Computed values

compound & case & functional & remark & reorganization energy in charge state -1, from the optimized geometry of charge state -2 [eV] & electron–phonon coupling strength (Huang–Rhys factor) in charge state -1, from the geometry of charge state -2 & effective vibrational quantum ħΩ at charge -1 along the generalized coordinate Q between charge states -1 and -2 [meV] & reorganization energy in charge state -2, from the optimized geometry of charge state -1 [eV] & electron–phonon coupling strength (Huang–Rhys factor) in charge state -2, from the geometry of charge state -1 & effective vibrational quantum ħΩ at charge -2 along the generalized coordinate Q between charge states -1 and -2 [meV] \\
\hline
α-Al₂O₃ & Ga on the Al site, total magnetic moment 1 μB for q = -1 and 0 μB for q = -2 & HSE06 & one charge is never the lowest (negative U); such values missed their lab check & 1.71 & 38 & 38 & 1.55 & 34 & 38 \\